Simulation summary

We ran rev-vdW-DF2 on the surface reaction SiN(C(CH3)(NCH3))(CH3)(ads) → Me-amd(ads) + Si(ads) on Ru(10-15) (Me-amd: N,N'-dimethylacetamidinate) (remark: this method missed its lab check) and found that its activation barrier from the adsorbed reactant is 0.45 eV.

We ran r2SCAN+rVV10//rev-vdW-DF2 on the reaction Ir(EtCp)* → Ir(cyclo[C(CHCH3)CHCHCHCH])* + H* on Ir(111) (remark: the same calculation in rev-vdW-DF2 missed its lab check) and found that its activation barrier from the adsorbed reactant is 0.83 eV.